DFT results

Task: estimate the r2SCAN+rVV10 result for the etch step (*O)Si(CH3)3 + HF(g) → (*O)SiF(CH3)2 + CH4(g) (HF replacing CH3) on α-cristobalite SiO2(101) with surface densities of 2.4 × 10^14 cm⁻² OSiMe3 and 2.4 × 10^14 cm⁻² OH (1.63 nm² cell).
Answer: product-state length of the new Si-F bond 1.60 Å

Q: What does PBEsol ΔSCF on r2SCAN geometries give for substitutional Ge on the Ga site next to substitutional F on the N site (GeGa–FN) in wurtzite gallium nitride (charge +1, atom: F with 3 Ga at 2.01 to 2.05 Å and 2 N at 2.60 Å, part of the defect) (remark: such values missed their lab check, which had only other elements)?
A: The F 1s BE shift referenced to the fluorine-on-nitrogen defect with charge +2 is -1.02 eV.

Task: estimate the RPBE on r2SCAN geometries result for one impact of a neutral 42 eV Ar atom on graphite(0001) (incident along the normal, aimed at a point 0.1 Å from the middle of the widest gap between the top atoms, on a line that passes 1.32 Å from C at the top and 1.36 Å from C at the top, slab at 0 K, at the moment of the greatest force on the projectile) (remark: not checked against measurements; one trajectory, not a mean).
Answer: system potential energy measured from that of the unperturbed target and the free projectile 21.27 eV

Q: What does PBE0-D3(BJ) on r2SCAN+rVV10 geometries give for the reaction Si-N + HF → Si-F + H-N of one molecule with one Si-N bond in amorphous-phase Si3N4 (at one 1.66 Å bond picked for a low product, with the attacked Si bonded to 4 N, and the leaving N to 2 Si at an angle of 113° to the bond) (remark: the same calculation in r2SCAN+rVV10 missed its lab check on reaction energies; a learned potential made the glass; the molecule splits at another bond first; the attacked bond doesn't fully break)?
A: The energy of the product minus that of the free molecule plus the empty glass is -1.94 eV.